First-principles data

| Crystal | Space group | Functional | ΔE_f [eV per atom] |
|---|---|---|---|
| Li4ZrO5 | C2/m, no. 12 | r²SCAN+rVV10 | -2.41 |
| InZrTaN4 | C2/m | r2SCAN | -1.11 |